First-principles data

At the ωB97X-D3(BJ) level, the exchange reaction NbBr5(g) + Al(N(CH3)2)3(g) → Nb(N(CH3)2)Br4(g) + Al(N(CH3)2)2Br(g) shows a r_Nb–N (new bond in product 1) of 1.88 Å, a Nb-N Mayer BO (bond formed, product 1) of 1.31, a Hirshfeld charge of Nb in the first product of 0.67 e, an Al-Br distance (new bond, second product) of 2.26 Å, a Mayer bond order (MBO) of the newly formed Al–Br bond in the second product of 1.12 and a net charge on Al in the second product from Hirshfeld population analysis of 0.54 e. At the ωB97X-D3(BJ) level, the product complex of the gas-phase ligand exchange Nb((CH3)3CN)(N(CH3)2)3 + Si2H6 → NbH((CH3)3CN)(N(CH3)2)2 + CH3N(CH3)SiH2SiH3 (2S+1 = 1) shows a Nb–N distance (bond broken in the reaction) of 2.33 Å, a MBO of the Nb–N bond that breaks in the reaction of 0.32, a Si–H distance (bond broken in the reaction) of 2.23 Å, a MBO of the Si–H bond that breaks in the reaction of 0.11, a r(Nb–H) for the bond made in the reaction of 1.87 Å and a Mayer bond order of the Nb–H bond formed in the reaction of 0.75.